Simulation summary

Calculations on the reaction Rh(acac)(cod)* + O* → Rh(cyclo[CCH2CH2CHCHCH2CH2CH])(acac)* + OH* on Rh(211) (acac: acetylacetonate, cod: 1,5-cyclooctadiene) with r2SCAN+rVV10//rev-vdW-DF2 (remark: the same calculation in rev-vdW-DF2 missed its lab check; the slab's lower magnetic state isn't used) yield an energy barrier measured from the isolated adsorbed reactants of 1.35 eV.

With r2SCAN+rVV10//rev-vdW-DF2, we obtain for the reaction HfCl₄* + SiI₃* → HfCl₃* + SiClI₃* on HfSi(210) with Si termination (axis convention b < c < a) (remark: the same calculation in rev-vdW-DF2 missed its lab check; an adsorbate has partly split; close to its periodic image, so may depend on the cell's size; the barrier may be too low, as DFT didn't follow the whole path; a much lower path may exist) an energy barrier measured from the isolated adsorbed reactants of 1.79 eV.

Calculations on the reaction MoO2Cl2* + SiI3* → MoO2Cl* + SiClI3* on Si-terminated hexagonal MoSi2(10-11) with rev-vdW-DF2 (remark: this method missed its lab check; the surface itself rearranges; an adsorbate has partly split; a lower path, on which other bonds change too, may exist) yield an energy barrier measured from the isolated adsorbed reactants of 2.30 eV.

Calculations on the reaction ZrI₄* + AlCl₃* → AlCl₃I* + ZrI₃* on Al-terminated D023-ZrAl₃(110) with RPBE//rev-vdW-DF2 yield an energy barrier measured from the isolated adsorbed reactants of 2.12 eV.

Calculations on O* + NH* → N* + OH* on Ir(100) with RPBE//rev-vdW-DF2 yield an energy barrier measured from the isolated adsorbed reactants of 0.43 eV.

With rev-vdW-DF2, we obtain for the surface reaction WO₂(C₂H₅)Cl* + H* ⟶ WO₂Cl* + C₂H₆* on the W(110) slab (remark: this method missed its lab check) an energy barrier measured from the isolated adsorbed reactants of 1.54 eV.

Calculations on the reaction of adsorbed Si₂H₆ with adsorbed chlorine to form adsorbed SiH₃SiH₂ and adsorbed HCl on Si/Ti-terminated C54-TiSi₂(131), with cell axes ordered a < b < c with r2SCAN+rVV10//rev-vdW-DF2 (remark: the same calculation in rev-vdW-DF2 missed its lab check; only an estimate, as no saddle converged; a reactant or product has no intact minimum) yield an energy barrier measured from the isolated adsorbed reactants of 2.33 eV.

With rev-vdW-DF2, we obtain for HI* + O* → OH* + I* on the mixed cobalt–silicon-terminated (110) surface of CoSi₂ (remark: this method missed its lab check; a lower minimum lies just before the saddle; the top lies below the separated reactants or products) an energy barrier measured from the isolated adsorbed reactants of -0.12 eV.

With optB88-vdW//rev-vdW-DF2, we obtain for the reaction Hf(N(CH3)2)4(NH)* + H* → Hf(N(CH3)2)3(NH)* + HN(CH3)2* on Hf/N-terminated HfN(100) (remark: the same calculation in rev-vdW-DF2 missed its lab check; a much lower path may exist) an energy barrier measured from the isolated adsorbed reactants of 2.11 eV.

With optB88-vdW//rev-vdW-DF2, we obtain for the reaction Cu(hfac)2* + H* → Cu(hfac)* + Hhfac* on Cu(111) (Hhfac: hexafluoroacetylacetone (enol), hfac: hexafluoroacetylacetonate) (remark: the same calculation in rev-vdW-DF2 missed its lab check; a lower path, on which other bonds change too, may exist; a lower minimum lies just before the saddle; only an estimate, as no saddle converged) an energy barrier measured from the isolated adsorbed reactants of 1.10 eV.

With r2SCAN+rVV10//rev-vdW-DF2, we obtain for the reaction NiCp(NO)* + H* → Ni(NO)* + CpH* on Ni(111) (remark: the same calculation in rev-vdW-DF2 missed its lab check; the path's real top is probably higher; only an estimate, as no saddle converged) an energy barrier measured from the isolated adsorbed reactants of 1.29 eV.

Calculations on the reaction MoOCl3* + Si* → MoOCl2* + SiCl* on Mo(110) precovered with 10.7 Si per nm² (1.12 nm² cell) with optB88-vdW//rev-vdW-DF2 (remark: the same calculation in rev-vdW-DF2 missed its lab check on clean surfaces' barriers; the surface itself rearranges; an adsorbed state may be short-lived) yield an energy barrier measured from the isolated adsorbed reactants of 0.25 eV.

With r2SCAN+rVV10//rev-vdW-DF2, we obtain for the reaction Ru(CH2CHCH2)2(cod)* + H* → Ru(CH2CHCH2)(cod)* + CH3CHCH2* on Ru(0001) precovered with 10.1 H per nm² (1.59 nm² cell, cod: 1,5-cyclooctadiene) (remark: the same calculation in rev-vdW-DF2 missed its lab check on clean surfaces' barriers; the search may have missed a lower arrangement of the layer; only an estimate, as no saddle converged) an energy barrier measured from the isolated adsorbed reactants of 1.37 eV.

With rev-vdW-DF2, we obtain for RuH₂* + H* -> RuH* + H₂* on Al/Ru-terminated RuAl (110) (remark: this method missed its lab check; probably too high; only an estimate, as no saddle converged) an energy barrier measured from the isolated adsorbed reactants of 1.55 eV.

Calculations on the surface step Si₂H₆* + Br* → SiH₃SiH₂* + HBr* on the Si-terminated (112) surface of tetragonal WSi₂ with 6.4 pre-adsorbed Br per nm² (periodic surface cell of 1.24 square nanometres) with optB88-vdW//rev-vdW-DF2 (remark: the same calculation in rev-vdW-DF2 missed its lab check on clean surfaces' barriers; the surface itself rearranges; the layer rearranges into a higher form than its reference, and a lower one may exist; the layer has a lower arrangement that the search missed) yield an energy barrier measured from the isolated adsorbed reactants of 2.21 eV.

Calculations on the reaction Al(CH3CH(CH2)CH3)* + H* → Al* + CH3CH(CH3)CH3* on Al/Cu-terminated θ-CuAl2(101) with RPBE//rev-vdW-DF2 yield an energy barrier measured from the isolated adsorbed reactants of 1.65 eV.

Calculations on the Langmuir–Hinshelwood step Ti(CH₃)Cl₃* + Al* → Ti(CH₃)Cl₂* + AlCl* on Al-precovered (17.1 Al per nm²), Al-terminated Al₃Ti(110) (periodic surface cell of 1.4 square nanometres) with optB88-vdW//rev-vdW-DF2 (remark: the same calculation in rev-vdW-DF2 missed its lab check on clean surfaces' barriers; the surface itself rearranges; the layer rearranges into a higher form than its reference, and a lower one may exist; the program warned about an electronic state; the barrier may be too low, as DFT didn't follow the whole path; DFT didn't follow the whole path) yield an energy barrier measured from the isolated adsorbed reactants of 0.21 eV.

With optB88-vdW//rev-vdW-DF2, we obtain for I migration from CuI* onto adsorbed Al(N(CH₃)₂)3, leaving Al(N(CH₃)₂)3I* and Cu*, at the Al/Cu-terminated η2-CuAl(001) surface with axes b < c < a (remark: the same calculation in rev-vdW-DF2 missed its lab check; the barrier may be too low, as DFT didn't follow the whole path) an energy barrier measured from the isolated adsorbed reactants of 1.16 eV.

With r2SCAN+rVV10//rev-vdW-DF2, we obtain for the reaction H2* + Cl* → HCl* + H* on Ni/Si-terminated NiSi(010) (axes b < a < c) (remark: the same calculation in rev-vdW-DF2 missed its lab check) an energy barrier measured from the isolated adsorbed reactants of 0.89 eV.

With RPBE//rev-vdW-DF2, we obtain for the reaction NH3* + O* → NH2* + OH* on Sc/Si-terminated ScSi(010) (axes c < a < b) (remark: a lower minimum lies just before the saddle) an energy barrier measured from the isolated adsorbed reactants of 0.46 eV.

With optB88-vdW//rev-vdW-DF2, we obtain for the reaction AlI3* + NiCl2* → AlClI3* + NiCl* on Al-terminated Ni2Al3(10-11) (remark: the same calculation in rev-vdW-DF2 missed its lab check; further bonds break past the saddle) an energy barrier measured from the isolated adsorbed reactants of 1.08 eV.

Calculations on the reaction Si₂H₆* + F* → SiH₃SiH₂* + HF* on Si-terminated TaSi₂(101̄2) precovered with 15.7 F per nm² (periodic surface cell of 1.53 square nanometres) with r2SCAN+rVV10//rev-vdW-DF2 (remark: the same calculation in rev-vdW-DF2 missed its lab check on clean surfaces' barriers; the surface itself rearranges; the layer rearranges into a lower form than its reference; it may split as it lands; the layer rearranges into a higher form than its reference, and a lower one may exist; the layer has a lower arrangement that the search missed; the search may have missed a lower arrangement of the layer; may include a further rebuilding of the surface) yield an energy barrier measured from the isolated adsorbed reactants of 3.07 eV.

Calculations on the reaction Pt(CH3)3(Cp)* + H* → Pt(CH3)2(Cp)* + CH4* on Si-terminated PtSi(011) (axes b < a < c) precovered with 2.5 H per nm² (periodic surface cell of 1.58 square nanometres) with r2SCAN+rVV10//rev-vdW-DF2 (remark: the same calculation in rev-vdW-DF2 missed its lab check on clean surfaces' barriers) yield an energy barrier measured from the isolated adsorbed reactants of 1.13 eV and a ΔE_a,app (covered − clean), with gas-phase reference states of 0.07 eV.

With r2SCAN+rVV10//rev-vdW-DF2, we obtain for the reaction CH2C(O)CHCHCHC* + O* → CH2C(O)CCHCHC* + OH* on Pt(111) (remark: the same calculation in rev-vdW-DF2 missed its lab check) an energy barrier measured from the isolated adsorbed reactants of 1.46 eV.

Calculations on the elementary step ZrBr₄(ads) + SiH₃(ads) → ZrBr₃(ads) + SiH₃Br(ads) on Si-terminated ZrSi₂(021) (c < a < b axis setting) with optB88-vdW//rev-vdW-DF2 (remark: the same calculation in rev-vdW-DF2 missed its lab check; the saddle is only one stage's, and another may be higher; a lower path, on which other bonds change too, may exist; the barrier may be too low, as DFT didn't follow the whole path; DFT didn't follow the whole path) yield an energy barrier measured from the isolated adsorbed reactants of 1.51 eV.